With DFT-LDA, we obtain for Ba-doped SrTiO3 perovskite (1 Ba replacing Sr per 4 f.u.) ((001) film, +1% epitaxial strain, Pm phase, pseudocubic setting a ≤ b) (remark: not checked against measurements; for one orientation of the dopants; omits the quantum motion that keeps real SrTiO3 non-polar; includes local shifts around the defects) an average polar displacement of Ti along a of 0.082 Å, a mean Ti polar displacement along the b axis of 0.081 Å and an average polar shift of Ti in the c direction of 0.000 Å.
With DFT-LDA, we obtain for an anatase cell of 12 TiO2 units in which indium replaces 2 of the titanium atoms and 1 oxygen atom is missing (relaxed to zero stress, lowest-energy configuration sampled, SG P1, axes as in ideal anatase, a ≤ b) (remark: not checked against measurements; includes local shifts around the defects) an average polar displacement of Ti along a of 0.007 Å, a mean Ti polar displacement along the b axis of 0.005 Å, an average polar shift of Ti in the c direction of 0.014 Å and a polarization estimated from nominal ionic charges of 2.7 μC cm⁻².
Calculations on rutile TiO2 with 2 Ti replaced by Y and 1 by Mo in a supercell of 8 formula units (Imm2 symmetry, lowest in energy of the configurations tested, relaxed at zero stress, axes as in ideal rutile (a ≤ b)) with GGA-PBEsol (remark: not checked against measurements; undoped rutile TiO2 comes out much too soft; includes local shifts around the defects) yield an average polar displacement of Ti along a of 0.045 Å, a mean Ti polar displacement along the b axis of 0.045 Å and an average polar shift of Ti in the c direction of 0.000 Å.
With GGA-PBEsol, we obtain for rutile TiO2 with 2 Ti replaced by Y and 1 oxygen vacancy in a supercell of 8 formula units ((110) layer lattice-matched by strain to MoO2, lowest in energy of the arrangements tried, space group C2, parent rutile cell axes with a ≤ b) (remark: not checked against measurements; the rutile cell is partly reconstructed; an anion lies between two sites, so this means little; functionals give different space groups; for one orientation of the dopants; undoped rutile TiO2 comes out much too soft; includes local shifts around the defects) an average polar displacement of Ti along a of 0.098 Å, a mean Ti polar displacement along the b axis of 0.098 Å, an average polar shift of Ti in the c direction of 0.000 Å and a polarization estimated from nominal ionic charges of 9.5 μC cm⁻².
With GGA-PBEsol, we obtain for Sr4Ti3O10 (Ruddlesden-Popper) ((001) film at +3% biaxial strain, space group Aea2, the ideal Ruddlesden-Popper cell's axes a ≤ b) (remark: not checked against measurements; the Ruddlesden-Popper cell can't hold tilts that may lower it) an average polar displacement of Ti along a of 0.128 Å, a mean Ti polar displacement along the b axis of 0.128 Å and an average polar shift of Ti in the c direction of 0.000 Å.
With DFT-LDA, we obtain for rutile TiO2 with 1 In for Ti and 1 P for Ti in 8 formula units (lowest arrangement found, stress-free, space group Cm, the ideal rutile cell's axes a ≤ b) (remark: not checked against measurements; undoped rutile TiO2 comes out much too soft; includes local shifts around the defects) an average polar displacement of Ti along a of 0.027 Å, a mean Ti polar displacement along the b axis of 0.027 Å and an average polar shift of Ti in the c direction of 0.036 Å.
With GGA-PBEsol, we obtain for an anatase cell of 12 TiO2 units in which bismuth replaces 2 of the titanium atoms and 1 oxygen atom is missing (relaxed to zero stress, lowest-energy configuration sampled, SG P1, axes as in ideal anatase, a ≤ b) (remark: not checked against measurements; the anatase cell is partly reconstructed; includes local shifts around the defects) an average polar displacement of Ti along a of 0.037 Å, a mean Ti polar displacement along the b axis of 0.017 Å, an average polar shift of Ti in the c direction of 0.003 Å and a polarization estimated from nominal ionic charges of 12.6 μC cm⁻².
With GGA-PBEsol, we obtain for rutile TiO2 with 1 Nd_Ti and 1 H_i per 8-f.u. cell (lowest-energy config. found, stress = 0, SG P1, ideal rutile axes, a ≤ b) (remark: not checked against measurements; the rutile cell is partly reconstructed; undoped rutile TiO2 comes out much too soft; includes local shifts around the defects) an average polar displacement of Ti along a of 0.096 Å, a mean Ti polar displacement along the b axis of 0.084 Å and an average polar shift of Ti in the c direction of 0.001 Å.
Calculations on (Sc, Ta) co-doped anatase TiO2 (1 Sc_Ti + 1 Ta_Ti in 16 f.u.) (energetically preferred among the configurations studied, free of stress, space group No. 25 (Pmm2), a ≤ b (ideal anatase host axes)) with r²SCAN+rVV10 (remark: not checked against measurements; includes local shifts around the defects) yield an average polar displacement of Ti along a of 0.000 Å, a mean Ti polar displacement along the b axis of 0.000 Å, an average polar shift of Ti in the c direction of 0.001 Å and a polarization estimated from nominal ionic charges of 0.3 μC cm⁻².
Calculations on the perovskite compound BaTiO3 (epitaxial (110) film, in-plane biaxial strain of -2%, orthorhombic Amm2, pseudocubic a ≤ b) with DFT-LDA (remark: not checked against measurements) yield an average polar displacement of Ti along a of 0.081 Å, a mean Ti polar displacement along the b axis of 0.081 Å and an average polar shift of Ti in the c direction of 0.000 Å.
Calculations on a perovskite cell of 8 CaTiO3 units with co-substitution of 4 Ca by La and 4 Ti by Ga (single quasirandom supercell with P1 symmetry at zero stress, pseudocubic axes a, b, c from shortest to longest) with r²SCAN+rVV10 (remark: not checked against measurements; the perovskite cell's tilts and polarity may come from its cation order; includes local shifts around the defects) yield an average polar displacement of Ti along a of 0.008 Å, a mean Ti polar displacement along the b axis of 0.025 Å and an average polar shift of Ti in the c direction of 0.028 Å.
With GGA-PBEsol, we obtain for rutile-structured TiO2 with 4 gallium substituted for titanium and 2 missing oxygen atoms per 8 formula units (lowest-energy config. found, stress = 0, SG P1, ideal rutile axes, a ≤ b) (remark: not checked against measurements; the rutile cell is probably only metastable; undoped rutile TiO2 comes out much too soft; includes local shifts around the defects) an average polar displacement of Ti along a of 0.060 Å, a mean Ti polar displacement along the b axis of 0.069 Å, an average polar shift of Ti in the c direction of 0.082 Å and a polarization estimated from nominal ionic charges of 9.6 μC cm⁻².
Calculations on rutile TiO2 with 2 Ti replaced by Sc and 1 oxygen vacancy in a supercell of 12 formula units (lowest-energy config. found, stress = 0, SG Pm, ideal rutile axes a ≤ b) with r²SCAN+rVV10 (remark: not checked against measurements; the rutile cell can't hold a distortion that may lower it; undoped rutile TiO2 comes out much too soft; includes local shifts around the defects) yield an average polar displacement of Ti along a of 0.034 Å, a mean Ti polar displacement along the b axis of 0.034 Å and an average polar shift of Ti in the c direction of 0.012 Å.
Calculations on rutile TiO2 with 1 Ti replaced by Ga and 1 by V in a supercell of 8 formula units (lowest-energy config. found, stress = 0, SG P1, ideal rutile axes, a ≤ b) with DFT-LDA (remark: not checked against measurements; undoped rutile TiO2 comes out much too soft; includes local shifts around the defects) yield an average polar displacement of Ti along a of 0.024 Å, a mean Ti polar displacement along the b axis of 0.009 Å and an average polar shift of Ti in the c direction of 0.029 Å.
Calculations on a perovskite cell of 4 SrTiO3 units with co-substitution of 1 Sr by La and 1 Ti by Al (lowest-energy ordering found, film strained -3% biaxially in the (001) plane, symmetry P2, pseudocubic axes chosen so that a ≤ b) with GGA-PBEsol (remark: not checked against measurements; for one orientation of the dopants; omits the quantum motion that keeps real SrTiO3 non-polar; includes local shifts around the defects) yield an average polar displacement of Ti along a of 0.000 Å, a mean Ti polar displacement along the b axis of 0.000 Å, an average polar shift of Ti in the c direction of 0.009 Å and a polarization estimated from nominal ionic charges of 0.0 μC cm⁻².
Calculations on rutile TiO2 with 2 Ti replaced by In and 1 oxygen vacancy in a supercell of 8 formula units (Imm2 symmetry, lowest in energy of the configurations tested, relaxed at zero stress, axes as in ideal rutile (a ≤ b)) with DFT-LDA (remark: not checked against measurements; undoped rutile TiO2 comes out much too soft; includes local shifts around the defects) yield an average polar displacement of Ti along a of 0.062 Å, a mean Ti polar displacement along the b axis of 0.062 Å, an average polar shift of Ti in the c direction of 0.000 Å and a polarization estimated from nominal ionic charges of 9.4 μC cm⁻².